Simulation summary

HSE06 on r²SCAN+rVV10 geometries gives a slab model of the tetragonal HfO2 (110) surface (P42/nmc, free-standing, 4 cation layers) (symmetry-restricted bare slab, Miller indices for a 3.6 × 3.6 × 5.2 Å cell) (remark: not checked against measurements; keeps its phase only while its symmetry is held; the k-mesh can miss a band edge) an ionisation energy (mean of both faces) of 8.17 eV, an electron affinity (mean of both faces) of 3.38 eV and a theoretical band gap (counting any surface states) of 4.79 eV.
RPBE//rev-vdW-DF2 gives the (311) surface of PtAl2 in Fm-3m (outer planes as cut: Al/Al/Pt/Al at depths of 0.0/0.9/1.3/1.8 Å) (remark: not checked against measurements) a work function of 3.97 eV.